FeNb2 [I4/mmm] by DFT (LDA) → MAE per unit volume (positive for easy-axis anisotropy) -0.100 MJ/m³, M_orb for the most magnetic atomic species 0.017 μ_B, Poisson's ratio (Hill) 0.415, longitudinal wave speed cL in a polycrystal 5.447 km/s, transverse sound velocity vt of the polycrystalline aggregate 2.072 km/s, ΘD (elastic) 284.8 K